According to r²SCAN, BaIrIn6 in P4/mmm has an ε_1 at 633 nm of -0.62 and an ε″(633 nm) of 21.
According to r²SCAN, Ba2MgAg4Ga3 in P-4m2 has an ε_1 at 633 nm of -10 and an ε″(633 nm) of 13.
At the r²SCAN level, CaNi2Ga2 in I4/mmm shows an ε_1 at 633 nm of -7.5 and an ε″(633 nm) of 13.
At the r²SCAN level, Sr2PtAl in Amm2 shows an ε_1 at 633 nm of -5.2 and an ε″(633 nm) of 9.2.
At the r²SCAN level, Ca2Pd6SiP in Pmmn shows an ε_1 at 633 nm of 0.07 and an ε″(633 nm) of 14.
According to r²SCAN, γ-Cu5Zn8 has an ε_1 at 633 nm of -17 and an ε″(633 nm) of 25.
According to r²SCAN, Ca2LaZn2 in P4/mbm has an ε_1 at 633 nm of -9.0 and an ε″(633 nm) of 15.
According to r²SCAN, Sr2LaMg in P4mm has an ε_1 at 633 nm of -7.0 and an ε″(633 nm) of 11.
According to r²SCAN, W2RuIr in Pmma has an ε_1 at 633 nm of 2.2 and an ε″(633 nm) of 28.
At the r²SCAN level, La2RhPdAs2O2 in P-4m2 shows an ε_1 at 633 nm of 9.4 and an ε″(633 nm) of 3.5.
According to r²SCAN, Ca2Ag4In5 in Immm has an ε_1 at 633 nm of -8.2 and an ε″(633 nm) of 20.
According to r²SCAN, Cu2GeF6 in P42/mnm has an ε_1 at 633 nm of 2.9 and an ε″(633 nm) of 0.91.